First-principles data

formula; space group; theory; magnetic moment per atom [Bohr magnetons per atom]
ZrS2; Pnnm; HSEsol; 0.00